Simulation summary

With GGA-PBEsol, we obtain for CuNi4(110) (space group I4/m) (3.9 Å thick film) a net spin moment of 0.55 μ_B/atom.